{"compound": "Ir3Cu2", "space_group": "R-3m", "method": "DFT-HSE06", "calculated energy gap [eV]": 0.00}
{"compound": "Ag6ZrSnSe8", "space_group": "Amm2", "method": "DFT-PBEsol", "ΔHf [eV atom⁻¹]": -0.25}